Zr₈Zn₂GaPd (P422, No. 89) / PBEsol / E_form -0.3 eV atom⁻¹